First-principles data

Within vdW-DF3-opt2, RuCoIr6 (P4/mmm) (at 5 GPa) is found to have a D(E) averaged from about 0.2 eV below to about 0.2 eV above E_F of 1.112 states/eV per atom.
Within HSE06+D3, rhombohedral bismuth(III) telluride (R-3m) (+2.4% [0001] uniaxial strain, lateral dimensions fixed) is found to have an effective mass of electrons of 0.12 mₑ. Measurements on unstrained Bi2Te3 (tetradymite, R-3m) find an electron mass of 0.58 m_e (density-of-states).